First-principles data

4H-Ag (P63/mmc), started as P63/mmc
functional: DFT-PBEsol
remark: doubtful
mean carrier speed at the Fermi energy: 13.63 10⁵ m/s

half-Heusler NiLuSb, under biaxial strain of +3.6% in the (111) plane
functional: MACE-MPA-0 (machine-learned potential)
softest optical mode frequency at q = 0 (negative if unstable): 139.9 cm^-1

MoTiN2 (P-6), -1% axial strain in the [1-100] direction
functional: PET-OMat-S (machine-learned potential)
mean atomic volume: 10.5 Å³ per atom

hcp Li (P63/mmc), -1% uniaxial strain along [11-20]
functional: PET-MAD-S 1.6 (machine-learned potential)
strain energy: 0.038 meV/atom
applied uniaxial stress (σ > 0 for tension): -0.116 GPa

InAg (C2/m), +3% (001) biaxial strain, out-of-plane dimension fixed
functional: LDA (VWN)
mean density of states in a window of roughly ±0.2 eV centred on EF: 0.330 states/eV per atom
mean carrier speed at the Fermi energy: 11.76 10⁵ m/s

NiPdSi2 (Pmn2_1), +0.5% axial strain in the [001] direction
functional: DFT-PBEsol
first-shell Pd bond distance (max.): 2.802 Å
average strain perpendicular to the loading direction: -0.181 %

hafnia (P6_222)
functional: DFT-r2SCAN
volumetric mass density: 4.785 g/cc
mean nearest-neighbor separation: 1.937 Å
lattice parameter a: 6.130 Å
c-axis lattice parameter: 6.734 Å
smallest separation between any hafnium atom and another atom: 1.937 Å
experimental value: HfO2 (tetragonal, P42/nmc): density 10.01 g/cm³ (theoretical density)

Bi2Te2Se, two-dimensional crystal
functional: DFT-PBE
softest optical mode frequency at q = 0 (negative if unstable): 34.40 cm^-1

TaSbO5 (I4mm)
functional: DFT-PBE
remark: doubtful: it includes the strain energy of another functional's geometry
ΔEf: -1.74 eV atom⁻¹

NiPt3Si4 (Pm), under biaxial strain of +2% in the (010) plane
functional: AM05
mean density of states in a window of roughly ±0.2 eV centred on EF: 0.302 states/eV per atom

ScTlIn2I6 (Fm-3m), under an applied pressure of 8 GPa
functional: DFT-PBE
theoretical Eg (direct): 1.113 eV

GeSi2O6 (C2), shear strain of +4.5% between the [100] and [010] directions
functional: HSE06@PBE
theoretical energy band gap: 6.46 eV